Calculated properties

Crystal	Space group	Theory	Lightness in the CIE L*a*b* color space	a* (CIELAB colour)	b*	C*_ab
ScCoIrSi2	I-4m2	r²SCAN	72	10	-3	11
BiZrHf	No. 107	r²SCAN	79	0.00	-3	3
Sr5Ge2Si	No. 140	r²SCAN	74	-4	-4	6
Al2AuY2	No. 12	r²SCAN	75	1	6	6
Sc4AuC2P	P-6m2	r²SCAN	78	-5	0.00	5
Sn4Ir3NiSr2	No. 115	r²SCAN	79	-2	7	7
InScY2	No. 44	r²SCAN	78	-4	4	6
AlAu2Mg3Y3	No. 189	r²SCAN	83	1	2	2
YbCdO2H2Br2	No. 156	r2SCAN+rVV10	41	-1	2	2
BiY2TeO8	No. 65	r²SCAN	42	-6	-1	6
Ni3Sr	No. 166	r²SCAN	77	3	-1	3
AgRh4Sr2Sb3	No. 115	r²SCAN	76	1	3	3
Co3Cu3S8	No. 166	r²SCAN	74	-5	1	6
PdFe4Zr	No. 216	r²SCAN	83	-2	7	8
GaLa4Se3	No. 221	r2SCAN+rVV10	65	2	10	10
Ni2Eu	No. 227	r²SCAN	79	1	1	2